The etch step PF3(g) → F (on 1 Ga) + PF2 (on 1 Ga and 1 N), with the surface's Ga-N formed, and Ga-N parted (PF3 breaking its P-F bond) on pristine GaN(10-10) (lateral cell size: 0.99 nm²) was studied in RPBE//r²SCAN+rVV10 (remark: not checked against measurements; the path starts from an adduct; the saddle covers only a later part of the step; the saddle covers only part of the step), where its back-reaction barrier equals 1.44 eV. Within HSE06, La_Zr-V_O in zircon (ZrSiO4) (charge +2, spin 1/2, about C1 symmetry, nucleus: O with 1 Si at 1.60 Å, 1 Zr at 2.15 Å and 1 La at 2.44 Å, 2.43 Å from the atom with the most spin) (remark: the defect's images may have set the spin's place) is found to have a p contribution to the site's PAW-sphere spin magnetisation of 0.079 electrons. Within PBEsol, the band of the bend of CH bonded to two C and Hf (mixed with the C-C stretch of CH bonded to two C and Hf; the 2nd highest in wavenumber of 7 such; 2 modes per cell) at the reacting site after the step O-H* + Hf(MeCp)2Me(OMe) → O-Hf(MeCp)Me(OMe)* + MeCpH on α-cristobalite SiO2(101) with 4.9 single silanols per nm² (1.6 nm² cell) (remark: not checked against measurements; the product may have lower forms) is found to have an infrared band strength per cell for out-of-plane polarisation of 0.1 km/mol. TiO2 (P42/mnm, No. 136) (rutile type, tensile loading in the [110] direction, transverse and shear stresses relaxed) was studied in PBEsol (remark: past the first instability in r2SCAN), where its tensile Cauchy stress σ at a strain of 1% equals 3.95 GPa, its tensile Cauchy stress σ at a strain of 2.5% equals 9.35 GPa, its tensile Cauchy stress σ at a strain of 5% equals 17.0 GPa, its tensile Cauchy stress σ at a strain of 7.5% equals 22.7 GPa, its tensile Cauchy stress σ at a strain of 10% equals 26.4 GPa and its tensile Cauchy stress σ at a strain of 12.5% equals 28.3 GPa. gaseous Ru(CO)4(NH3) (name: amminetetracarbonylruthenium) was studied in binary-encounter-Bethe (BEB) theory on G0W0 levels//ωB97X-D3(BJ) (remark: not checked against measurements), where its total electron-impact ionization cross section at the peak equals 22.0 Å² and its electron ionization (EI) cross-section peak energy equals 85 eV. diffusion of the interstitial O along the coincidence interface of Pnma NiSi(010) with two sheets of graphene (commensurate 4:21 surface cells, θ = 12.6°, ε(graphene) = 2.4%, 1%) was studied in rev-vdW-DF2 (remark: the same calculation in r2SCAN missed its lab check; an idealized interface), where its migration energy barrier in the [100] direction equals 1.77 eV and its migration energy barrier in the [00-1] direction equals 1.77 eV. Within r²SCAN ΔSCF on r²SCAN+rVV10 geometries, an Al atom (in C4H10AlO; bonded to O and C, and to 2 O of the surface) of the adsorbed product of the step O-H* + AlMe2(OiPr) → O-AlMe(OiPr)* + CH4 on Ge(100)-(2×1) slab with one OH at the same end of every dimer in a row and one H at the opposite end (adsorbed at a surface density of 0.78 × 10¹⁴ per cm²) (remark: not checked against measurements; the product may have lower forms) is found to have a ΔBE(Al 2p3/2) vs. Al bonded to O and 2 C in AlMe2(OiPr) gas of -1.60 eV, an initial-state part of the Al 2p3/2 shift (relative to Al bonded to O and 2 C in gaseous AlMe2(OiPr)) of -0.12 eV and an Al 2p3/2 CLS, final-state (screening) term, relative to Al bonded to O and 2 C in gaseous AlMe2(OiPr) of -1.48 eV. Within rev-vdW-DF2//r²SCAN+rVV10, the reaction 1/2 O2(g) → O(surface) on bare Rh(111) following oxygen adsorption, 1.3 × 10¹⁴ cm⁻² O added (in-plane supercell area: 0.75 nm2) (remark: r2SCAN+rVV10 missed its lab check; its electronic state is in doubt; r2SCAN+rVV10's magnetism here may be an artefact) is found to have a mean energy change of the reaction on going from zero to this coverage of -2.21 eV. An O atom (neighbours Ga at 1.84 Å (which has 4 O), Ga at 1.84 Å (4 O), Ga at 1.96 Å (5 O); 2.37 Å from the defect) at an O vacancy (charge +2; the missing O was bonded to 3 Ga; nearest metals Ga at 2.1 Å, Ga at 2.3 Å, Ga at 2.7 Å, Ga at 2.7 Å and Ga at 3.8 Å) in amorphous In-Ga-O with In:Ga = 1:5 was studied in r²SCAN with half a core hole (remark: such values missed their lab check; a learned potential made the glass), where its E_onset(with defect) − E_onset(without defect) for the same atom's O K-edge absorption equals 0.36 eV and its defect-induced shift of the same atom's O K-edge absorption centroid equals 0.20 eV. An O atom (bonded to 3 In and 1 Zn; 3.40 Å from the defect) at interstitial H (charge -1; as a hydroxyl; nearest metals Zn at 2.3 Å, Zn at 2.4 Å, Zn at 2.7 Å, In at 2.7 Å and In at 3.0 Å) in amorphous In-Zn-O with In:Zn = 2:1 was studied in r2SCAN (remark: not checked against measurements; a learned potential made the glass; it may ionize in a larger cell; metals trap two of the electrons, and in HSE06 such forms are almost never as stable as charge +1; without the cell's charged background, about 0.2 eV higher per unit of positive charge; with the core hole its sign may differ), where its initial-state chemical shift of the O 1s binding energy from its mean in the defect-free film equals 0.17 eV and its initial-state chemical shift of the O 1s XPS binding energy from the same atom's defect-free value equals 0.03 eV. An O atom (neighbours Ga at 1.87 Å (which has 4 O), Zn at 2.00 Å (4 O), Zn at 2.07 Å (4 O), Zn at 2.15 Å (4 O); 3.15 Å from the defect) at an O vacancy (charge +2; the missing O was bonded to 1 In, 1 Ga and 2 Zn; nearest metals Zn at 2.6 Å, In at 2.6 Å, Ga at 2.7 Å, Zn at 2.8 Å and Ga at 3.2 Å) in a-InGaZnO (In:Ga:Zn = 1:1:4) (broadened by 1 eV, energy scale aligned to the experimental peak of ZnO) was studied in r²SCAN with a full core hole (remark: not checked against measurements; a learned potential made the glass), where its O K-edge absorption cross section at the 1st of 3 peaks equals 1.25 Mb, its maximum cross-section σ_max of O K-edge absorption peak 2 of 3 equals 0.98 Mb and its oxygen K-edge X-ray absorption cross section at peak 3 of 3 equals 0.43 Mb. adsorbed CO2 on Al-terminated NiAl(100) was studied in detailed balance with unit sticking on RPBE//rev-vdW-DF2 (remark: the same calculation in rev-vdW-DF2 missed its lab check on binding energies), where its log10(k_des/s⁻¹) at 200 °C equals 2.8, its log10(k_des/s⁻¹) at 300 °C equals 5.2 and its log10(k_des/s⁻¹) at 400 °C equals 6.9. The reaction Si2H5* → SiH(SiH3)* + H* (decomposition of an adsorbed fragment; the group's H moves to a surface Ge atom that is two bonds from its site, and its Si atom bonds to a surface Ge atom that is two bonds from its site) at the two atoms of one dimer (Ge-Si2H5 and Ge-H) on Ge-terminated Si(001)-(2×1), clean apart from the reaction site, with Ge as the top atomic layer (2.36 nm² simulation cell) was studied in r²SCAN+rVV10 (remark: not checked against measurements; a state with two lone dangling bonds may have a lower, spin-polarized form; the reference surface relaxed to a lower form), where its energy of the products relative to the reactants equals 0.09 eV. Within transition-state theory on r²SCAN+rVV10, the reaction TiCl4 → TiCl3* + Cl* (dissociative adsorption) on bare Pt(111) (1.07 nm² cell) (remark: this method missed its lab check on barriers; its electronic state is in doubt) is found to have a log10 of the rate constant in s⁻¹ from the adsorbed state at 100 °C of 8.8, a log10 of the rate constant in s⁻¹ from the adsorbed state at 200 °C of 9.7, a log10 of the rate constant in s⁻¹ from the adsorbed state at 300 °C of 10.3 and a log10 of the rate constant in s⁻¹ from the adsorbed state at 400 °C of 10.8. Within r2SCAN, B_Si-Fe_i in c-Si (charge +1, Cs but nearly C3v symmetry, atom: the defect's B, with 4 Si and 1 Fe as neighbours) is found to have a highest local vibrational mode (LVM) frequency with only this atom allowed to move of 581 cm⁻¹, a single-atom vibrational frequency along the axis of intermediate stiffness with all other atoms frozen of 493 cm⁻¹ and an Einstein wavenumber along the softest principal axis (all other atoms fixed) of 464 cm⁻¹. vacancy-compensated Sc-doped Pca2₁ ZrO2, Sc on 12.5% of cation sites and vacancies on 3.12% of O sites ((001) film, -2% biaxial strain, Zr28Sc4O62 SQS cell, homogeneous polarization switching via the tetragonal phase) was studied in PBEsol (remark: not checked against measurements; the polar phase is strongly distorted), where its polarisation switching barrier equals 7.2 meV per formula unit, its relative energy of the reversed state (initial state = 0, dopants not redistributed) equals 6.9 meV per formula unit and its spontaneous polarization P_s (half the switched charge along c) equals 37.9 μC cm⁻². The reaction N-Ti(NMe2)3* + NH3 + NH3 → N-Ti(NH2)(NMe2)2* + HNMe2 + NH3 (co-reactant's ligand exchange; following N-H* + Ti(NMe2)4 → N-Ti(NMe2)3* + HNMe2; the grafted Ti is bonded to one NH of the surface) on β-Si3N4(0001) terminated with 6.0 NH2 and 6.0 NH groups per nm² (computational cell spanning 1.50 nm^2) was studied in HSE06-D3(BJ)//r²SCAN+rVV10 with a ωB97M-V cluster correction (remark: r2SCAN+rVV10 missed its lab check on barriers), where its activation energy E_a measured from the adsorbed state equals 1.01 eV, its saddle-point energy relative to the reactant asymptote equals 0.38 eV, its back-reaction barrier from the surface-bound products equals 0.66 eV and its overall kinetic barrier (largest E_later − E_earlier over all pairs of states, counting desorption) equals 1.01 eV. Within r2SCAN, a Ga atom (bonded to 5 O; 3.85 Å from the defect) at an O vacancy with one H 2.6 Å away (charge -1; as H on metal; the missing O was bonded to 2 In and 2 Zn; the metals nearest to the vacant site are In at 1.6 Å, In at 2.0 Å, Zn at 2.2 Å, Zn at 2.3 Å and Ga at 3.4 Å) in InGaZnO4 in a low-density amorphous state at 5.24 g/cm³ (remark: not checked against measurements; a learned potential made the glass; metals trap two of the electrons, and in HSE06 such forms are almost never as stable as charge +1; without the cell's charged background, about 0.2 eV higher per unit of positive charge; with the core hole its sign may differ) is found to have an initial-state chemical shift of the Ga 1s binding energy from its mean in the defect-free film of -0.22 eV and an initial-state chemical shift of the Ga 1s XPS binding energy from the same atom's defect-free value of -0.11 eV. Vacancy-mediated Mg diffusion in MoC (P-6m2, No. 187) (substituting for Mo, as a complex with a vacant Mo site) was studied in r2SCAN (remark: not checked against measurements; activation energies built on it missed their lab check), where its barrier to migration parallel to the (001) plane equals 2.90 eV, its upper bound on the migration barrier for three-dimensional diffusion equals 3.28 eV and its highest saddle-point energy for solute jumps, relative to the most stable solute–vacancy pair equals 1.01 eV. Within LDA, a CuInP2S6-type monolayer of CuSbP2Se6 (without the polar distortion, lattice held at that of the polar form) (remark: not checked against measurements) is found to have a relative energy with respect to the polar structure of 39.36 meV per 10-atom cell. Within r²SCAN with semicore states, an O atom (bonded to 3 Ga and 1 Zn at 1.88 to 2.20 Å) in amorphous Ga-Zn-O with Ga:Zn = 5:1 (melt-quench model no. 4, without defects) (remark: such values missed their lab check; a learned potential made the glass) is found to have a ¹⁷O quadrupolar coupling constant C_Q of 4.26 MHz. Within r²SCAN with a full core hole, an O atom (neighbours In at 2.07 Å (which has 5 O), In at 2.23 Å (6 O), In at 2.27 Å (6 O), In at 2.39 Å (5 O); 2.26 Å from the defect) at an O vacancy (charge +2; the missing O was bonded to 3 In and 1 Ga; nearest metals In at 2.2 Å, In at 2.3 Å, Ga at 2.4 Å, In at 2.5 Å and In at 3.3 Å) in a-InGaZnO (In:Ga:Zn = 2:1:1) (remark: such values missed their lab check; a learned potential made the glass) is found to have an E_onset(with defect) − E_onset(without defect) for the same atom's O K-edge absorption of 0.10 eV and a defect-induced shift of the same atom's O K-edge absorption centroid of -0.51 eV. Within r2SCAN, a Zn atom (neighbours O at 1.91, 1.97 and 1.99 Å; H at 1.73 Å; nearest metal In at 2.95 Å; 1.73 Å from the defect) at interstitial H (charge -1; as H on metal; nearest metals Zn at 1.7 Å, In at 1.9 Å, In at 3.1 Å, Zn at 3.2 Å and In at 3.2 Å) in a-InGaZnO (In:Ga:Zn = 4:1:1) (remark: not checked against measurements; a learned potential made the glass; usually not the lowest form at this charge; without the cell's charged background, about 0.2 eV higher per unit of positive charge; with the core hole its sign may differ) is found to have an initial-state chemical shift of the Zn 1s binding energy from its mean in the defect-free film of 0.12 eV and an initial-state chemical shift of the Zn 1s XPS binding energy from the same atom's defect-free value of 0.43 eV. the aqueous etch step in which acetic acid breaks the Al-N bond of the AlN model cluster Al(OH)2(H2O)-NHAl(OH)2(H2O) (pathway with the entering group first bound to the metal, at 1 M etchant with 3 more explicit waters) was studied in ωB97M-V/SMD//B3LYP-D4 (remark: this method missed its lab check; no saddle was found, so a constrained structure stands in for it; includes the metal's uptake of water; the metal may hold too few waters; forms with a further bridge, which can be much lower, were left out), where its Gibbs energy at 25 °C of the second transition state, where the aluminum–nitrogen bond breaks, referenced to infinitely separated reactants equals 19.0 kJ mol⁻¹.